conversion of adsorbed MoH2 and adsorbed hydrogen into adsorbed MoH and adsorbed H2 on Mo(110) / r2SCAN+rVV10//rev-vdW-DF2 (remark: the same calculation in rev-vdW-DF2 missed its lab check; only an estimate, as no saddle converged) / energy barrier measured from the isolated adsorbed reactants 1.29 eV
reaction Ru(CH2CHCH2)2(cod)* + H* → Ru(CH2CHCH2)(cod)* + CH3CHCH2* on Ru(0001), cod: 1,5-cyclooctadiene / rev-vdW-DF2 (remark: this method missed its lab check) / energy barrier measured from the isolated adsorbed reactants 1.24 eV